At the PBEsol ΔSCF on r²SCAN+rVV10 geometries level, a C atom (bonded to 3 H and Ga, and to Al of the surface) of intact adsorbed GaMe3 on clean α-Al2O3(0001) slab (at a coverage of 0.73/nm²) (remark: not checked against measurements; at best metastable, as a reacted form is lower) shows a C 1s CLS (ref.: C bonded to 3 H and Ga in GaMe3 gas) of 0.00 eV.
At the ωB97M-V//ωB97X-D3(BJ) level, gaseous W(OSi(NH2)3)Cl4 shows a 2S+1 (ground state) of 2.
According to r²SCAN+rVV10, Co_Mo–V_S complex in free-standing monolayer 2H-MoS2 (remark: such values missed their lab check) has a (-2/-1) CTL above the VBM of 2.15 eV, a (-2/-1) CTL below the CBM of -0.38 eV and a vacuum-aligned ε(-1/-2) of -4.01 eV.
At the DFT-LDA level, a bilayer of MoSSe (S-Mo-Se from the bottom) in AbA CaC stacking (stacking listed bottom to top, anions in uppercase) (remark: not checked against measurements) shows a calculated E_gap of 0.9 eV.
According to LC-ωPBE-D3(BJ)/SMD//B3LYP-D4, the aqueous reaction H2SO4 + Si(OH)3(NHSiH3) → SiH3(NH2) + Si(OH)3(OS(O)2(OH)) (undissociated molecules at 1 mol/L in pure water, no explicit solvent) (remark: checked against only a few measurements) has a ΔG of reaction (25 °C) of -20.6 kJ/mol.
At the LAK on r²SCAN geometries level, an In atom (neighbours O at 2.05, 2.13, 2.16, 2.17 and 2.31 Å; nearest metal Ga at 3.10 Å; 2.26 Å from the defect) at an O vacancy (charge +2; the missing O was bonded to 2 In and 2 Ga; nearest metals In at 2.3 Å, Ga at 2.5 Å, In at 2.6 Å, Ga at 3.0 Å and Ga at 3.3 Å) in reduced-density amorphous InGaZnO4 (ρ = 5.53 g cm⁻³) (remark: such values missed their lab check, which had only other elements; a learned potential made the glass) shows a C_Q (e²qQ/h) of ¹¹⁵In of 264 MHz and an electric field gradient asymmetry parameter of 0.31.
At the HSE06 hybrid DFT level, a Pt-on-Ga substitution (Pt_{Ga}) in wurtzite gallium(III) nitride (space group P63mc) (most favourable atomic arrangement for each defect charge) (remark: not checked against measurements) shows a (+1/0) charge transition level above the VBM at -1.5% hydrostatic volume change of 1.043 eV, a (+1/0) charge transition level above the VBM at +1.5% hydrostatic volume change of 1.018 eV, an ε(+1/0) − E_VBM at -2% biaxial (001) strain of 0.958 eV, an ε(+1/0) − E_VBM at +2% biaxial (001) strain of 1.092 eV, a thermodynamic transition level (+1/0) relative to the valence band maximum, uniaxial stress along [100] giving -1% strain, energetically preferred orientation of 0.974 eV and a thermodynamic transition level (+1/0) relative to the valence band maximum, uniaxial stress along [100] giving +1% strain, energetically preferred orientation of 1.042 eV.
At the PBEsol + dilute-defect thermodynamics level, an Y self-interstitial (Y_{i}) in yttrium monosilicide (YSi) (space group Cmcm) (remark: not checked against measurements) shows a low-temperature effective formation energy at exact stoichiometry of 6.22 eV.
At the rev-vdW-DF2 on r²SCAN+rVV10 geometries level, one HF molecule in Si32P4O74 model of phosphosilicate glass with one phosphorus atom per eight silicon atoms (at the minimum-energy site of one simulation cell, centre 2.61 Å from the closest atom of the guest-free glass, closest contact H···O = 1.53 Å) (remark: not checked against measurements; the glass is a bond-switching model) shows a solution energy (relative to the free gas, negative if bound) of -0.58 eV.
At the r²SCAN+rVV10 level, a free-standing (01-11) film of 6 cation layers cut from hexagonal (P-3m1) La2O3 (indexed on a 3.9 × 3.9 × 6.1 Å cell, 2×1 cell, with 1 × (O replaced by 2 F) on each face per 55 Å² cell) (remark: not checked against measurements) shows a diagonal component of the surface stress tensor along the 7.86 Å cell edge (tension positive) of 1.04 N/m, a surface stress perpendicular to the 7.86 Å cell edge (tensile positive) of 0.72 N/m and an absolute off-diagonal component of the surface stress tensor, with one axis along the 7.86 Å cell edge of 0.22 N/m.
At the optB88-vdW//r²SCAN+rVV10 level, the reaction N-H* + Ge2H6 → N-GeH3* + GeH4 on amorphous Si2N2O substrate exposing 1.7 NH2, 3.4 OH and 3.4 NH sites per square nanometer (1.18 nm² supercell) (remark: r2SCAN+rVV10 missed its lab check on barriers; a higher saddle may lie on the way; an approximate top, which may be no true saddle; its edge-sharing tetrahedra may be unusually reactive; one patch of a glass that a learned potential made; the slab has a lower form) shows a ΔE‡ (from the adsorbed state) of 1.64 eV and an apparent activation energy relative to the separated reactants of 1.06 eV.
According to r²SCAN+rVV10//rev-vdW-DF2, the reaction NH3* + Cl* → NH2* + HCl* on Mo(110) precovered with 5.3 Cl per nm² (surface cell area 1.12 nm²) (remark: the same calculation in rev-vdW-DF2 missed its lab check on clean surfaces' barriers; an adsorbed state may be short-lived) has a reverse barrier referenced to the products adsorbed separately of 0.29 eV.